Relaxed structures from a DFT study of interstitial H near the interface of Si3N4 on the polar faces of Al0.25Ga0.75N

They can include metastable forms and reference structures, such as a clean host or a free molecule. Learned potentials proposed many of the starting structures, and made any amorphous part.

A periodic cell (Al20Ga55H22N146Si50, charge +1), relaxed in HSE06:
293
Lattice="11.4786 0 0 -0.4415 11.4701 0 -0.3003 -0.2072 23.7841" pbc="T T T"
H 7.278 10.328 0.011
N 10.196 1.206 0.469
N 0.038 6.63 0.531
N 9.171 4.408 0.671
N 6.989 1.983 0.788
N 3.828 2.723 0.821
N 0.751 3.528 0.83
N 6.084 5.029 0.752
N 3.086 5.808 0.85
N 2.123 8.903 0.834
N 10.559 9.684 0.816
N 4.304 11.081 0.762
N 1.635 0.421 0.945
N 8.297 7.374 0.906
N 5.236 8.046 0.894
N 7.465 10.425 0.997
Ga 8.741 2.495 1.239
Ga 10.125 7.867 1.328
Al 9.246 10.973 1.31
Ga 6.537 0.279 1.419
Ga 3.362 0.888 1.428
Al 0.396 1.672 1.351
Ga 5.692 3.187 1.393
Ga 10.938 4.87 1.392
Ga 7.839 5.575 1.435
Al 4.817 6.283 1.446
Ga 1.724 7.1 1.401
Al 0.829 10.199 1.415
Ga 2.551 4.025 1.476
Ga 6.99 8.64 1.536
Ga 3.901 9.345 1.49
N 8.788 2.517 3.245
N 9.224 10.937 3.227
N 0.359 1.76 3.264
N 5.656 3.322 3.345
N 10.959 4.847 3.301
N 4.786 6.319 3.334
N 1.748 7.095 3.346
N 10.102 7.84 3.284
N 0.859 10.071 3.319
N 6.523 0.206 3.363
N 3.489 0.961 3.372
N 2.577 4.083 3.382
N 7.814 5.55 3.355
N 6.939 8.609 3.44
N 3.892 9.323 3.409
Ga 1.684 0.447 3.917
Ga 10.094 1.242 3.939
Ga 6.997 2.012 3.928
Ga 9.193 4.285 3.95
Ga 10.542 9.65 3.93
Ga 3.906 2.754 3.989
Ga 0.792 3.522 3.967
Al 6.081 5.052 3.967
Al 3.034 5.829 3.98
Ga -0.045 6.604 3.993
Ga 8.326 7.342 3.976
Al 5.207 8.083 4.006
Al 2.139 8.859 3.996
Ga 7.449 10.435 3.967
Ga 4.343 11.149 4.034
N 6.098 5.047 5.846
N 1.692 0.459 5.884
N 10.094 1.227 5.887
N 6.983 1.96 5.894
N 3.888 2.753 5.921
N 0.775 3.545 5.911
N 9.248 4.301 5.893
N 2.994 5.843 5.865
N -0.03 6.56 5.932
N 8.332 7.36 5.906
N 5.187 8.123 5.88
N 2.16 8.845 5.888
N 10.533 9.65 5.875
N 7.418 10.454 5.914
N 4.364 11.128 5.978
Al 6.545 0.213 6.532
Ga 8.758 2.498 6.513
Ga 5.665 3.26 6.533
Ga 2.564 4.044 6.539
Al 10.979 4.801 6.523
Ga 7.869 5.558 6.497
Ga 4.776 6.322 6.531
Al 1.715 7.097 6.507
Ga 10.109 7.875 6.535
Ga 6.972 8.644 6.504
Al 3.892 9.362 6.522
Ga 0.827 10.145 6.549
Ga 9.207 10.916 6.543
Ga 3.449 0.963 6.565
Ga 0.381 1.735 6.557
N 6.535 0.215 8.431
N 8.755 2.5 8.45
N 10.99 4.789 8.414
N 7.823 5.551 8.428
N 1.723 7.094 8.386
N 6.942 8.624 8.444
N 3.92 9.326 8.408
N 3.422 1 8.521
N 0.415 1.699 8.521
N 5.628 3.284 8.485
N 2.608 4.005 8.486
N 4.825 6.314 8.477
N 10.103 7.908 8.47
N 0.844 10.188 8.515
N 9.209 10.912 8.49
Ga 9.196 4.308 9.03
Ga -0.043 6.6 9.031
Ga 8.31 7.357 9.018
Al 5.221 8.089 9.034
Ga 10.085 1.233 9.109
Ga 6.979 1.997 9.092
Al 3.897 2.755 9.108
Ga 0.839 3.513 9.136
Al 6.105 5.03 9.056
Ga 3.019 5.813 9.099
Ga 2.153 8.857 9.115
Ga 7.425 10.407 9.086
Ga 4.309 11.131 9.066
Al 1.715 0.452 9.167
Ga 10.557 9.692 9.193
N 6.127 4.997 10.946
N 8.341 7.378 10.924
N 5.21 8.083 10.918
N 10.067 1.293 11.05
N 3.902 2.762 11.003
N 9.194 4.311 10.951
N 2.963 5.839 11.04
N -0.02 6.639 10.951
N 7.429 10.408 11.046
N 4.264 11.044 11.003
N 1.684 0.449 11.086
N 7.037 1.979 11.06
N 0.818 3.494 11.127
N 2.177 8.805 11.078
N 10.555 9.752 11.207
Ga 10.966 4.862 11.53
Ga 6.464 0.165 11.593
Al 0.352 1.705 11.648
Al 8.785 2.577 11.578
Ga 5.668 3.225 11.632
Ga 7.86 5.616 11.585
Ga 4.782 6.269 11.562
Ga 10.096 7.897 11.605
Ga 6.982 8.593 11.567
Al 3.925 9.262 11.605
Ga 3.473 0.963 11.706
Al 1.667 7.069 11.678
Ga 2.603 4.054 11.785
Ga 9.129 11.025 11.755
Ga 0.94 10.115 11.867
H 0.235 1.504 13.226
H 3.702 1.116 13.287
N 6.097 0.024 13.426
N 8.943 2.943 13.384
N 10.797 5.195 13.456
N 8.077 5.764 13.497
N 5.01 6.099 13.457
N 1.389 7.154 13.55
N 9.987 7.809 13.497
N 6.977 8.273 13.453
N 4.054 8.685 13.556
N 5.573 3.136 13.734
N 2.95 4.275 13.661
N 9.022 0.003 13.807
N 1.571 9.831 13.814
H 6.543 3.391 13.947
H -0.017 4.531 13.879
Si 9.153 4.562 13.932
H 4.261 9.617 13.947
Si 8.392 7.405 14.008
Si 5.486 7.61 14.042
Si -0.218 6.837 14.115
Si 4.551 4.649 14.217
H 0.451 2.649 14.311
Si 2.38 8.345 14.313
H 9.319 10.98 14.358
Si 5.615 1.353 14.457
Si 6.958 11.193 14.488
Si 8.844 1.725 14.569
N 0.556 3.389 15.015
Si 2.175 3.904 15.127
Si 0.9 10.606 15.11
N 7.266 1.388 15.154
N 1.53 0.807 15.382
N 10.676 10.654 15.532
N 9.206 4.317 15.599
N 3.371 2.747 15.713
N 8.462 7.852 15.715
N 4.664 0.478 15.772
N 10.102 1.839 15.771
N 5.686 7.654 15.754
N 6.588 10.18 15.788
N -0.387 6.789 15.869
Si 10.618 3.46 16.029
N 4.702 4.838 15.95
N 2.806 8.05 16.007
Si -0.093 0.811 16.134
Si 3.028 1.184 16.144
H 9.04 5.108 16.204
N 1.946 5.254 16.256
Si 7.033 8.59 16.287
Si 9.805 7.583 16.747
Si 4.371 7.935 16.744
N 1.284 10.026 16.749
Si 4.535 3.349 16.845
Si 5.27 10.869 16.773
H 6.412 2.058 16.924
Si 0.491 5.752 17.005
Si 3.439 5.399 17.054
Si -0.366 10.201 17.149
Si 2.51 9.167 17.442
N 4.243 9.581 17.38
N 11.067 4.217 17.474
N 5.692 2.365 17.584
H 6.81 6.053 17.699
N 2.595 1.36 17.792
N 10.303 8.914 17.791
N -0.144 0.316 17.861
N 9.404 6.434 17.946
N 6.849 0.124 18.031
N 4.05 6.708 17.952
N 7.082 8.771 18.005
N 3.499 4.014 18.068
H 2.026 0.628 18.187
N 0.607 6.743 18.446
H 8.763 2.146 18.493
Si 7.933 5.998 18.65
Si 7.371 10.363 18.727
Si 2.67 2.738 18.793
Si 10.066 3.893 18.91
Si 5.914 1.282 19.005
N 9.65 2.212 18.984
N 8.359 4.435 19.204
Si 10.569 6.517 19.227
N 2.111 8.85 19.184
Si 10.364 0.686 19.27
N 8.978 10.673 19.357
Si 10.112 9.3 19.487
Si 6.502 8.13 19.563
Si 4.275 6.29 19.665
N 4.983 -0.055 19.811
N 1.295 3.038 19.823
Si 1.606 7.272 19.783
N 10.933 4.984 19.946
N 3.795 2.31 19.996
N 5.425 4.917 20.037
N 2.568 5.87 20.142
N 7.499 6.867 20.101
N 4.896 7.931 20.121
N 6.386 2.492 20.228
N 9.904 7.777 20.175
N 6.64 9.758 20.168
Si 7.102 4.057 20.286
N 2.14 0.323 20.361
N -0.024 9.891 20.444
Si 1.719 10.067 20.42
Si 1.131 4.666 20.46
Si 3.772 0.741 20.647
Si 4.886 3.379 20.605
Si 4.787 9.746 20.645
Si 1.128 1.603 20.898
N 10.99 0.94 20.998
H -0.382 10.702 20.959
Si 8.69 7.382 21.313
N 0.703 7.371 21.412
H 0.161 8.234 21.36
N 3.143 9.891 21.518
Si 7.266 10.093 21.762
N 8.376 0.279 22.017
N 7.349 4.322 22.03
N 0.799 4.842 22.196
N 9.543 6.031 22.215
N 8.2 8.744 22.18
H 7.569 0.827 22.331
N 4.073 0.944 22.329
N 4.491 3.664 22.269
N 5.535 10.149 22.254
Si 9.814 1.254 22.365
N 1.665 2.301 22.392
N 10.115 3.041 22.381
H 5.46 6.143 22.396
Si -0.178 6.245 22.477
Si 8.959 4.407 22.682
Si 5.775 4.747 22.774
Si 4.054 10.829 22.794
Si 3.418 2.407 22.878
Si 0.364 3.349 22.884
H 2.732 5.557 23.614
H 1.882 8.688 23.597
H 10.205 9.458 23.578
H 7.947 7.338 23.681
H 4.983 7.914 23.66

A periodic cell (Al20Ga55H22N146Si50, net moment 1 μB), relaxed in HSE06:
293
Lattice="11.4786 0 0 -0.4415 11.4701 0 -0.3003 -0.2072 23.7841" pbc="T T T"
H 7.279 10.372 0.029
N 10.21 1.22 0.518
N 9.231 4.392 0.644
N 0.051 6.647 0.555
N 7.005 1.994 0.845
N 3.885 2.744 0.822
N 6.023 5.089 0.79
N 10.562 9.701 0.836
N 4.312 11.099 0.775
N 0.864 3.557 0.907
N 3.08 5.844 0.918
N 8.303 7.388 0.902
N 5.236 8.088 0.928
N 2.125 8.925 0.859
N 1.647 0.445 0.968
N 7.471 10.444 1.018
Ga 8.756 2.519 1.233
Ga 7.841 5.564 1.343
Ga 10.126 7.875 1.331
Al 9.248 10.994 1.331
Ga 6.538 0.297 1.44
Ga 3.382 0.919 1.426
Al 0.418 1.706 1.377
Ga 5.725 3.237 1.377
Ga 10.975 4.872 1.397
Ga 1.719 7.126 1.436
Al 0.833 10.222 1.428
Ga 2.63 4.046 1.529
Al 4.807 6.335 1.491
Ga 6.999 8.654 1.542
Ga 3.9 9.377 1.513
N 9.228 10.954 3.248
N 0.369 1.781 3.29
N 8.801 2.534 3.258
N 10.974 4.863 3.313
N 7.825 5.562 3.313
N 10.106 7.858 3.294
N 0.861 10.093 3.335
N 6.526 0.22 3.388
N 3.496 0.986 3.382
N 5.669 3.345 3.357
N 2.607 4.105 3.432
N 4.785 6.356 3.379
N 1.749 7.119 3.381
N 3.891 9.349 3.434
N 6.944 8.627 3.452
Ga 1.693 0.468 3.923
Ga 10.099 1.264 3.948
Ga 7.007 2.035 3.92
Ga 9.195 4.308 3.937
Ga 10.542 9.666 3.938
Ga 3.931 2.773 4.007
Ga 0.808 3.545 3.976
Al 6.095 5.076 3.954
Al 3.042 5.857 4.009
Ga -0.045 6.621 4.003
Ga 8.326 7.345 3.96
Al 5.211 8.112 4.024
Al 2.139 8.883 4.013
Ga 7.453 10.451 3.977
Ga 4.345 11.173 4.047
N 6.102 5.07 5.846
N 1.692 0.478 5.896
N 10.095 1.246 5.9
N 6.984 1.978 5.899
N 3.892 2.771 5.941
N 0.776 3.565 5.925
N 9.247 4.322 5.893
N 2.992 5.867 5.893
N -0.034 6.579 5.946
N 8.329 7.375 5.902
N 5.186 8.148 5.898
N 2.156 8.868 5.906
N 10.531 9.668 5.887
N 7.418 10.472 5.927
N 4.362 11.149 5.993
Al 6.544 0.234 6.535
Ga 8.757 2.519 6.511
Ga 5.671 3.281 6.532
Ga 2.564 4.063 6.546
Al 10.975 4.819 6.526
Ga 7.87 5.576 6.495
Ga 4.78 6.342 6.533
Al 1.709 7.12 6.518
Ga 10.101 7.892 6.536
Ga 6.974 8.661 6.507
Al 3.888 9.384 6.532
Ga 9.206 10.935 6.549
Ga 3.448 0.983 6.574
Ga 0.38 1.755 6.562
Ga 0.822 10.166 6.558
N 6.527 0.233 8.437
N 10.979 4.807 8.42
N 7.815 5.569 8.43
N 1.709 7.117 8.397
N 6.934 8.641 8.448
N 3.908 9.345 8.418
N 3.412 1.018 8.53
N 0.406 1.718 8.53
N 8.748 2.519 8.452
N 5.622 3.302 8.488
N 2.599 4.024 8.495
N 4.817 6.333 8.483
N 10.09 7.927 8.475
N 0.833 10.208 8.526
N 9.201 10.931 8.498
Ga 9.185 4.325 9.031
Ga -0.058 6.62 9.035
Ga 8.299 7.374 9.022
Al 5.211 8.109 9.036
Ga 10.075 1.252 9.112
Ga 6.971 2.016 9.093
Al 3.889 2.774 9.108
Ga 0.828 3.532 9.139
Al 6.096 5.048 9.057
Ga 3.007 5.835 9.099
Ga 2.14 8.879 9.126
Ga 7.416 10.423 9.089
Ga 4.3 11.15 9.067
Al 1.705 0.471 9.173
Ga 10.546 9.709 9.2
N 6.109 5.013 10.944
N 8.322 7.394 10.927
N 5.191 8.104 10.919
N 3.888 2.78 11.002
N 9.175 4.326 10.953
N 2.941 5.862 11.039
N -0.043 6.658 10.953
N 7.415 10.422 11.049
N 4.248 11.062 11.002
N 1.67 0.467 11.092
N 10.051 1.309 11.054
N 7.023 1.995 11.061
N 0.798 3.511 11.131
N 2.155 8.826 11.089
N 10.537 9.768 11.216
Ga 10.946 4.882 11.53
Ga 6.45 0.18 11.59
Al 0.336 1.72 11.648
Al 8.769 2.592 11.582
Ga 5.653 3.241 11.636
Ga 7.839 5.632 11.585
Ga 4.763 6.288 11.554
Ga 10.072 7.915 11.617
Ga 6.962 8.608 11.573
Al 3.906 9.282 11.611
Ga 3.46 0.982 11.704
Al 1.642 7.089 11.684
Ga 2.585 4.074 11.778
Ga 9.112 11.042 11.764
Ga 0.917 10.137 11.883
H 0.219 1.498 13.225
H 3.696 1.131 13.286
N 6.078 0.023 13.416
N 8.926 2.954 13.391
N 10.764 5.217 13.45
N 4.983 6.119 13.443
N 8.043 5.771 13.497
N 1.342 7.179 13.55
N 9.945 7.826 13.507
N 6.943 8.281 13.455
N 2.927 4.299 13.646
N 4.013 8.707 13.555
N 5.548 3.145 13.726
N 9.001 0.013 13.81
N 1.514 9.858 13.83
H -0.045 4.553 13.868
Si 9.125 4.579 13.933
H 6.516 3.395 13.951
Si 8.352 7.412 14.02
Si 5.446 7.628 14.043
H 4.221 9.634 13.956
Si -0.261 6.854 14.126
Si 4.526 4.669 14.203
H 0.437 2.65 14.272
Si 2.331 8.372 14.316
Si 5.574 1.346 14.447
H 9.296 10.993 14.369
Si 6.932 11.187 14.486
Si 8.811 1.732 14.571
N 0.534 3.4 14.967
N 7.235 1.385 15.145
Si 2.153 3.916 15.11
Si 0.844 10.618 15.14
N 1.483 0.818 15.422
N 9.198 4.338 15.599
N 10.616 10.679 15.56
N 4.617 0.454 15.738
N 3.335 2.744 15.678
N 8.412 7.826 15.73
N 10.062 1.86 15.793
N 5.63 7.655 15.752
N 6.554 10.157 15.766
N 4.674 4.851 15.926
N -0.443 6.781 15.879
Si 10.613 3.476 15.988
N 2.74 8.077 15.994
Si -0.135 0.828 16.167
Si 3.001 1.192 16.155
H 9.013 5.105 16.229
N 1.927 5.27 16.234
Si 6.985 8.57 16.303
Si 4.306 7.94 16.737
Si 5.231 10.845 16.748
Si 4.509 3.355 16.798
Si 9.736 7.548 16.791
N 1.211 10.032 16.778
H 6.392 2.051 16.868
Si 0.487 5.781 16.996
Si 3.42 5.406 17.052
Si -0.441 10.211 17.176
N -0.367 4.176 17.443
Si 2.46 9.179 17.449
N 4.188 9.584 17.354
N 5.634 2.325 17.495
N 2.604 1.369 17.812
H 6.743 5.941 17.787
N 10.229 8.916 17.803
N -0.225 0.351 17.893
N 3.964 6.74 17.94
N 6.787 0.078 18.003
N 3.49 4.011 18.024
N 9.326 6.393 17.989
N 7.041 8.744 18.015
H 2.045 0.638 18.221
H 8.967 2.079 18.28
N 0.539 6.79 18.42
Si 7.853 5.853 18.749
Si 7.319 10.336 18.737
Si 2.777 2.735 18.837
Si 5.781 1.232 18.931
Si 10.144 3.937 18.857
N 8.453 4.303 19.078
N 9.496 2.178 19.157
Si 10.528 6.506 19.229
N 2.079 8.875 19.192
Si 10.351 0.63 19.371
N 8.945 10.648 19.397
Si 10.087 9.283 19.512
Si 6.49 8.08 19.592
Si 4.18 6.31 19.682
N 4.938 -0.16 19.787
Si 1.527 7.317 19.782
N 4.056 2.281 19.893
N 1.425 3.058 19.888
N 10.988 4.97 19.938
N 6.497 2.347 20.048
N 5.2 5.066 20.105
N 2.464 5.921 20.102
N 7.497 6.823 20.148
N 4.859 7.951 20.109
Si 7.979 3.102 20.211
N 9.9 7.762 20.197
N 6.648 9.72 20.192
N 2.183 0.358 20.392
N -0.025 9.918 20.427
Si 1.735 10.091 20.447
Si 5.166 3.463 20.534
Si 1.192 4.699 20.487
Si 3.838 0.757 20.645
Si 4.774 9.701 20.657
Si 1.178 1.632 20.942
N 11.021 0.951 21.018
H -0.392 10.695 20.983
Si 8.695 7.33 21.341
N 0.681 7.414 21.438
H 0.119 8.262 21.406
N 3.127 9.857 21.568
N 8.028 3.466 21.8
Si 7.287 10.062 21.78
N 8.437 0.25 22.059
N 4.661 3.573 22.239
N 0.894 4.886 22.233
N 9.589 5.98 22.218
N 8.219 8.706 22.204
N 4.157 0.926 22.32
H 6.642 5.568 22.273
N 5.546 10.115 22.269
H 7.636 0.82 22.352
Si 9.871 1.286 22.43
N 1.811 2.311 22.418
N 10.456 2.986 22.498
Si -0.148 6.252 22.5
Si 9.201 4.249 22.629
Si 5.363 5.053 22.793
Si 4.071 10.806 22.8
Si 3.548 2.403 22.871
Si 0.579 3.373 22.962
H 1.892 8.704 23.622
H 10.199 9.475 23.598
H 2.749 5.612 23.68
H 7.958 7.391 23.681
H 4.961 7.928 23.691

A periodic cell (Al20Ga55H22N146Si50, charge -1), relaxed in HSE06:
293
Lattice="11.4786 0 0 -0.4415 11.4701 0 -0.3003 -0.2072 23.7841" pbc="T T T"
H 7.308 10.443 0.039
N 10.151 1.291 0.531
N 0.044 6.662 0.528
N 9.229 4.378 0.617
N 3.911 2.75 0.835
N 6.035 5.109 0.797
N 10.554 9.736 0.84
N 4.301 11.105 0.788
N 6.995 2.017 0.871
N 8.315 7.402 0.909
N 2.118 8.939 0.869
N 1.635 0.468 0.977
N 0.941 3.594 0.964
N 3.13 5.86 1.029
N 5.248 8.105 0.963
N 7.469 10.468 1.034
Al 0.398 1.744 1.348
Ga 8.756 2.511 1.262
Ga 7.857 5.575 1.337
Ga 10.142 7.897 1.327
Al 9.244 11.051 1.32
Ga 6.526 0.314 1.449
Ga 3.372 0.945 1.434
Ga 5.724 3.257 1.411
Ga 11 4.875 1.383
Ga 1.789 7.084 1.386
Al 0.833 10.239 1.431
Al 4.779 6.346 1.522
Ga 7.005 8.673 1.547
Ga 3.894 9.375 1.528
Ga 2.702 4.133 1.553
N 0.361 1.798 3.288
N 8.793 2.552 3.288
N 10.973 4.878 3.308
N 7.839 5.573 3.313
N 10.108 7.877 3.294
N 0.859 10.115 3.342
N 9.228 10.976 3.254
N 6.522 0.235 3.402
N 3.497 0.997 3.394
N 5.673 3.364 3.385
N 4.835 6.382 3.43
N 1.733 7.148 3.392
N 2.618 4.095 3.484
N 6.956 8.651 3.463
N 3.892 9.36 3.453
Ga 1.686 0.49 3.913
Ga 10.102 1.282 3.948
Ga 7.005 2.049 3.931
Ga 9.205 4.325 3.94
Ga 10.541 9.684 3.931
Ga 3.931 2.783 4.023
Ga 0.818 3.558 3.964
Al 6.11 5.096 3.972
Al 3.053 5.878 3.954
Ga -0.035 6.638 3.992
Ga 8.332 7.36 3.953
Al 5.224 8.129 4.036
Al 2.132 8.891 4.011
Ga 7.459 10.47 3.977
Ga 4.34 11.182 4.051
N 1.69 0.493 5.899
N 10.095 1.257 5.909
N 6.984 1.986 5.915
N 0.772 3.577 5.93
N 9.249 4.334 5.904
N 6.112 5.077 5.867
N 2.995 5.884 5.879
N -0.038 6.588 5.949
N 8.33 7.386 5.905
N 5.191 8.168 5.915
N 2.155 8.885 5.914
N 10.529 9.68 5.89
N 7.419 10.485 5.936
N 3.898 2.777 5.962
N 4.36 11.161 6.004
Al 6.542 0.243 6.537
Ga 8.758 2.53 6.51
Ga 5.673 3.29 6.539
Ga 2.565 4.083 6.525
Al 10.976 4.831 6.524
Ga 7.875 5.589 6.5
Ga 4.776 6.353 6.519
Al 1.71 7.128 6.501
Ga 10.103 7.902 6.53
Ga 6.978 8.673 6.506
Al 3.885 9.396 6.532
Ga 9.206 10.947 6.548
Ga 3.445 0.992 6.575
Ga 0.381 1.77 6.558
Ga 0.821 10.18 6.551
N 6.524 0.238 8.445
N 10.975 4.815 8.425
N 7.815 5.578 8.439
N 1.705 7.124 8.392
N 3.904 9.352 8.424
N 3.407 1.024 8.537
N 0.403 1.726 8.535
N 8.744 2.526 8.459
N 5.621 3.309 8.499
N 2.596 4.034 8.49
N 4.814 6.34 8.483
N 10.087 7.935 8.477
N 6.933 8.648 8.455
N 0.828 10.217 8.529
N 9.198 10.938 8.504
Ga 9.183 4.332 9.031
Ga -0.06 6.628 9.029
Ga 8.298 7.382 9.023
Al 5.208 8.114 9.03
Ga 10.073 1.259 9.109
Ga 6.968 2.022 9.093
Al 3.883 2.783 9.101
Ga 0.827 3.541 9.131
Al 6.092 5.057 9.053
Ga 3.003 5.842 9.088
Ga 2.134 8.884 9.117
Ga 7.413 10.429 9.088
Ga 4.295 11.157 9.066
Al 1.701 0.478 9.171
Ga 10.542 9.715 9.196
N 6.103 5.018 10.945
N 8.316 7.397 10.932
N 5.185 8.107 10.919
N 3.879 2.785 11.001
N 9.168 4.327 10.957
N 2.933 5.866 11.036
N -0.053 6.662 10.954
N 4.24 11.065 11.004
N 1.664 0.472 11.094
N 10.044 1.312 11.056
N 7.015 1.996 11.066
N 0.791 3.516 11.13
N 2.147 8.828 11.086
N 7.408 10.424 11.052
N 10.53 9.77 11.219
Ga 10.938 4.884 11.526
Ga 4.754 6.291 11.548
Ga 6.442 0.181 11.591
Al 0.329 1.725 11.644
Al 8.762 2.593 11.579
Ga 5.646 3.245 11.629
Ga 7.832 5.634 11.583
Ga 10.065 7.917 11.62
Ga 6.955 8.61 11.573
Al 3.897 9.284 11.604
Ga 3.455 0.986 11.699
Al 1.632 7.091 11.681
Ga 2.576 4.078 11.772
Ga 9.105 11.043 11.759
Ga 0.911 10.139 11.876
H 0.211 1.504 13.221
H 3.699 1.138 13.284
N 6.064 0.016 13.418
N 8.914 2.949 13.39
N 4.97 6.117 13.439
N 10.75 5.212 13.451
N 8.03 5.765 13.499
N 9.93 7.822 13.513
N 6.933 8.278 13.457
N 4 8.703 13.55
N 2.912 4.297 13.644
N 1.325 7.176 13.55
N 5.535 3.143 13.723
N 8.984 0.01 13.81
N 1.506 9.855 13.821
H -0.058 4.549 13.867
Si 9.113 4.572 13.932
H 6.502 3.393 13.951
Si 8.337 7.404 14.025
Si 5.432 7.626 14.039
H 4.207 9.631 13.952
Si -0.277 6.848 14.13
Si 4.512 4.667 14.197
H 0.423 2.644 14.27
Si 2.317 8.369 14.311
Si 5.555 1.341 14.445
H 9.281 10.989 14.367
Si 6.916 11.183 14.491
Si 8.795 1.725 14.567
N 0.52 3.392 14.967
N 7.219 1.383 15.144
Si 2.139 3.911 15.108
Si 0.827 10.605 15.131
N 1.467 0.805 15.416
N 10.598 10.664 15.54
N 9.181 4.325 15.6
N 4.602 0.451 15.739
N 3.319 2.735 15.671
N 5.611 7.656 15.746
N 8.39 7.804 15.741
N 10.048 1.849 15.788
N 6.543 10.157 15.776
N 4.658 4.844 15.919
N 11.009 6.76 15.883
Si 10.599 3.465 15.987
N 2.721 8.073 15.986
Si -0.151 0.81 16.156
Si 2.983 1.185 16.153
H 9 5.094 16.23
N 1.911 5.264 16.233
Si 6.966 8.564 16.308
Si 4.285 7.939 16.728
Si 4.496 3.348 16.791
Si 9.706 7.513 16.808
N 1.183 10.011 16.762
Si 5.215 10.846 16.759
H 6.379 2.042 16.879
Si 3.406 5.398 17.049
Si 0.474 5.775 16.999
Si -0.469 10.185 17.159
N 4.163 9.583 17.346
N -0.385 4.162 17.444
Si 2.438 9.178 17.449
N 5.622 2.327 17.499
N 2.582 1.359 17.809
H 6.76 5.824 17.789
N 10.201 8.894 17.801
N -0.238 0.329 17.869
N 3.951 6.738 17.924
N 6.747 0.078 18.021
N 3.472 3.998 18.012
N 9.308 6.346 18.012
N 7.013 8.735 18.018
H 8.971 2.06 18.144
H 2.015 0.633 18.218
N 0.523 6.793 18.413
Si 7.283 10.331 18.75
Si 2.777 2.721 18.839
Si 7.832 5.802 18.795
Si 10.154 3.942 18.875
Si 5.722 1.24 18.956
N 9.443 2.138 19.054
N 8.479 4.297 19.247
Si 10.524 6.497 19.245
N 2.042 8.894 19.189
Si 10.337 0.617 19.34
N 8.918 10.642 19.37
Si 10.046 9.277 19.512
Si 6.464 8.07 19.595
Si 4.173 6.303 19.666
Si 1.516 7.326 19.777
N 4.462 11.29 19.797
N 4.09 2.243 19.857
N 1.457 3.075 19.901
N 11.025 4.963 19.936
N 5.204 5.048 20.032
N 6.504 2.35 20.059
N 2.469 5.939 20.077
N 4.831 7.939 20.098
Si 8.066 2.91 20.169
N 7.459 6.804 20.151
N 9.863 7.753 20.196
N 6.626 9.697 20.201
N 2.143 0.379 20.417
N -0.076 9.946 20.425
Si 5.158 3.469 20.517
Si 1.227 4.711 20.503
Si 1.692 10.11 20.456
Si 3.81 0.737 20.668
Si 4.738 9.682 20.668
N 10.952 1.054 20.954
Si 1.139 1.672 20.966
H -0.453 10.715 20.986
Si 8.667 7.284 21.341
N 0.648 7.417 21.402
H 0.077 8.256 21.373
N 3.084 9.862 21.57
N 8.479 2.886 21.799
Si 7.258 10.011 21.803
N 8.392 0.16 22.058
N 4.67 3.571 22.217
N 0.964 4.929 22.227
N 9.576 5.892 22.164
N 8.174 8.636 22.215
H 7.564 0.717 22.286
N 4.176 0.919 22.326
Si 9.686 1.511 22.31
H 6.841 5.072 22.272
N 5.503 10.059 22.276
N 1.871 2.329 22.421
Si -0.131 6.236 22.494
N 10.655 3.038 22.594
Si 9.328 4.157 22.633
H 4.753 6.253 22.583
Si 5.461 4.979 22.815
Si 4.053 10.792 22.817
Si 3.583 2.404 22.889
Si 0.727 3.439 23.028
H 1.901 8.728 23.633
H 10.211 9.518 23.602
H 7.966 7.425 23.688
H 4.961 7.939 23.728
